## the gas-phase dissociation La(OH)(OEt)2 → La(OH)(OEt) + OEt
PBE0-D3(BJ)//ωB97X-D3(BJ) results
remark: not checked against measurements; a structure keeps a stray imaginary mode
bond dissociation energy at 0 K: 4.38 eV

## WOCl₄·py(g) → WOCl₄(g) + py(g), py: pyridine
r2SCAN-D4//ωB97X-D3(BJ) results
remark: not checked against measurements
bond dissociation energy at 0 K: 0.98 eV

## the gas-phase dissociation Ti(NMe2)3(OSiH3) → Ti(NMe2)3 + SiH3O
ωB97M-V//ωB97X-D3(BJ) results
remark: not checked against measurements
bond dissociation energy at 0 K: 5.24 eV

## dissociation of TaCl₅(PH₃) into TaCl₄(PH₃) and Cl in the gas phase
CCSD(T)//ωB97X-D3(BJ) results
remark: not checked against measurements
bond dissociation energy at 0 K: 3.64 eV